compound; space group; method; V/N [A^3/atom]
tantalum molybdenum sulfide (TaMoS4); Pmma; rVV10; 19.3
Cs2LiSb; Cmcm; revTPSS; 44.0
Rh4Ti4As3P; P-43m; TPSS; 16.5
ZrIrNiAl; F-43m; PET-OMat-S (machine-learned potential); 15.4